Formula  Space group  Case  Method  Remark  Result
Ga2BP2As  I-4m2  -  PET-OMat-S (machine-learned potential)  -  formation enthalpy -0.2 eV/atom
MgLa2CrO6  R-3  +1.6% biaxial strain in the (0001) plane  r²SCAN  -  calculated band gap E_g 0.0 eV
Ca2Ru3O8  C2/m  -  HSEsol  doubtful: the cell isn't fully relaxed  net magnetization 0.3 Bohr magnetons per atom
Mo3SSe5  Cm  -  GFN1-xTB (tight binding)  doubtful: it relaxed to a cell whose proportions differ from the given one's by over 8%  volume per atom 20 Å³ per atom